DFT results

| Formula | Symmetry | System | Method | Result |
|---|---|---|---|---|
| Cs8Ag intermetallic | I4/m | - | r2SCAN | calculated density 2.11 g cm⁻³; cohesive energy per atom 0.87 eV atom⁻¹; DOS at E_F 0.936 per eV per atom |
| Tl2SiF6(0001) | P-3m1 | - | r2SCAN+rVV10 | ionisation energy 7.33 eV |
| scandium aluminum tungsten oxide Sc2Al4WO12 | R-3 | (10-17) surface | r2SCAN | specific surface energy 1.52 J m-2 |
| yttrium indium nitride Y2InN3 | Immm | - | r2SCAN | shear modulus G 101 GPa; tensile modulus 254 GPa |